amorphous InGaZnO4 with a low mass density of 5.53 g cm⁻³, O atom (neighbours Zn at 1.91 Å (which has 4 O), Ga at 1.94 Å (5 O), In at 2.06 Å (5 O)), pristine, quenched model 1, 1 eV broadening, energies calibrated against the measured ZnO peak | r²SCAN with a full core hole (remark: not checked against measurements; a learned potential made the glass) | oxygen K-edge photoabsorption cross section at peak 1 of 4 0.89 Mb | maximum cross-section σ_max of O K-edge absorption peak 2 of 4 0.96 Mb | O K-edge absorption cross section at the 3rd of 4 peaks 0.58 Mb | maximum cross-section of the 4th of 4 peaks in the O K-edge absorption spectrum 0.43 Mb